First-principles data

* cleavage of the Si–O bond in Si(OSiH₃)₂(CH₃)-OSiH₃, a molecular model of low-k organosilicate glass, by the H₂F₃⁻ ion in water, extra explicit waters: 3, etchant: 1 M, mechanism: associative: ωB97M-V/SMD//B3LYP-D4 (remark: this method missed its lab check) ΔEel(separated reactants → intermediate adduct) -23.9 kJ mol⁻¹